DFT results

Q: What does r²SCAN+rVV10 give for TaKF6 (P2/c, #13)?
A: The total magnetic moment per atom is 0.00 μB/atom.